Computed values

## wolframite-type ZnWO$_4$
r2SCAN+rVV10 results
magnetic moment per atom: 0.00 Bohr magnetons per atom

## Hg$_2$PCl$_2$ (P2$_1$/c)
DFT-r2SCAN results
theoretical density: 6.83 g cm⁻³
decomposition energy ΔE$_d$ (compound minus competing phases): -20 meV atom⁻¹
atomization energy per atom: 1.97 eV atom⁻¹

## PuNiSi$_3$ (P2/m)
DFT-r2SCAN results
max. atomic moment: 4.70 μ_B
μ_0M_s: 0.00 T
abs((N_↑ − N_↓)/(N_↑ + N_↓)) at E$_F$: 0.0 %
magnetic energy difference ΔE = E$_{other}$ − E$_{FM}$ (lowest-energy other order): -52.6 meV per magnetic atom

## SrMgGeO$_4$ (Pnma)
DFT-r2SCAN results
atomic volume: 14.0 Å3/atom

## Pt$_6$Sb$_2$P (I4/mmm)
DFT-PBE results
atomic volume: 17.7 Å3/atom

## Ti2MoPb2 (P4/mmm)
DFT-r2SCAN results
theoretical density: 9.40 g cm⁻³
decomposition energy ΔE$_d$ (compound minus competing phases): 42 meV atom⁻¹
atomization energy per atom: 4.20 eV atom⁻¹
total DOS at the Fermi energy: 0.60 per eV per atom

## RaNi$_{12}$B$_6$(001) (Cmc2$_1$), another cut, no spin
DFT-r2SCAN results
surface energy σ: 1.89 J m⁻²

## LiYS2 (R-3m)
DFT-r2SCAN results
bulk modulus B: 51 GPa

## defect chalcopyrite HgAl2Se4 (I-4), (100) surface
r2SCAN+rVV10 results
ionization potential (semilocal DFT): 6.87 eV
electron affinity χ from a semilocal functional: 4.91 eV

## Ca$_2$Mg$_2$CuP$_3$ (P6$_3$/mmc)
DD-r2SCANH with spin-orbit coupling results
theoretical energy gap: 1.28 eV

## LiYPtSb (F$\bar{4}$3m)
DFT-r2SCAN results
atomic volume: 19.5 Å3/atom

## CsPd$_3$Bi$_2$(001) (I4mm), another cut
r2SCAN+rVV10 results
surface energy σ: 0.58 J m⁻²

## WS2, doped with 10^19 cm⁻³ Ta, grown at 900 °C with anion share 0.5
VASP (PBEsol with hybrid band edges) results
remark: an upper limit
log10 of the compensating charge density in cm⁻³: 12

## La$_2$SF$_4$(10$\bar{1}$4) (R$\bar{3}$m)
DFT-r2SCAN results
surface energy σ: 0.70 J m⁻²

## InAs with 47% GaAs, doped with 10^20.11 cm⁻³ Zn, grown at 900 °C with anion share 0.65 and 10^−1 bar of hydrogen, annealed at 400 °C
VASP (PBEsol with hybrid band edges) results
remark: in holes, at the solubility limit
log10 doping limit (cm⁻³): 19.95

## B$_4$AsP$_3$ (P3m1)
DFT-HSE06 results
theoretical energy gap: 1.86 eV

## MgPtAs(110) (F$\bar{4}$3m)
DFT-r2SCAN results
vacuum work function: 4.25 eV

## B3 ZnO
DFT-r2SCAN results
formation enthalpy: -1.62 eV atom⁻¹
experiment: ZnO (zincite, P63mc): formation enthalpy -348.3 kJ/mol (298 K)

## KHf$_2$N$_3$ (P$\bar{3}$m1)
DFT-r2SCAN results
formation enthalpy: -1.61 eV atom⁻¹

## LiCaH3 (Pm-3m)
DFT-r2SCAN results
magnetic moment per atom: 0.00 Bohr magnetons per atom

## Pt overlayer on Ir(111) at a temperature of 190 °C and a pressure of 10000 Pa
RPBE results
E$_{exch}$ with layer 2 (minimum): 0.62 eV
O + H activation energy E$_a$: 0.84 eV
OH + H reaction barrier: 0.28 eV

## Mg2Ir5B2Sb (P4/mbm)
DFT-PBEsol results
magnetic moment per atom: 0.00 Bohr magnetons per atom

## HS–Si(μ-CH$_2$)Si–NH$_2$ dimer structure strained by −1%
Quantum ESPRESSO (PBE, equivalent core) results
left-atom Si 2p core level shift: 0.75 eV
Si 2p binding energy shift of the right atom: 0.77 eV

## 3R-MoSe2 (R3m)
optB86b-vdW results
magnetic moment per atom: 0.00 Bohr magnetons per atom

## Cs$_4$NaGdO$_4$ (I222)
DFT-r2SCAN results
remark: the magnetic order is undecided
max. atomic moment: 6.80 μ_B
μ_0M_s: 0.33 T
magnetic energy difference ΔE = E$_{other}$ − E$_{FM}$ (lowest-energy other order): -0.1 meV per magnetic atom

## CaMg2Sb2 (P-3m1)
r2SCAN+rVV10 results
formation enthalpy: -0.88 eV atom⁻¹

## SnTaS$_2$ (P6$_3$/mmc)
DFT-r2SCAN results
theoretical density: 7.18 g cm⁻³
decomposition energy ΔE$_d$ (compound minus competing phases): 2 meV atom⁻¹
atomization energy per atom: 5.23 eV atom⁻¹
total DOS at the Fermi energy: 0.25 per eV per atom
experiment: density 7.31 g/cm³ (density from cell, neutron powder diffraction)

## TaPt$_5$Si (P4/mmm)
DFT-r2SCAN results
magnetic moment per atom: 0.00 Bohr magnetons per atom

## LuPd$_2$Ge$_2$ (I4/mmm)
r2SCAN+rVV10 results
atomic volume: 17.5 Å3/atom

## Ba$_2$YAsO$_6$ (Fm$\bar{3}$m)
DFT-r2SCAN results
shear modulus μ: 91.9 GPa
E-modulus: 230 GPa

## LuBiO$_2$Cl$_2$ (P4mm)
DFT-r2SCAN results
theoretical density: 7.74 g cm⁻³
decomposition energy ΔE$_d$ (compound minus competing phases): 38 meV atom⁻¹
atomization energy per atom: 4.81 eV atom⁻¹

## Nb$_4$VSn$_2$Si (I4/mcm)
DFT-r2SCAN results
theoretical energy gap: 0.00 eV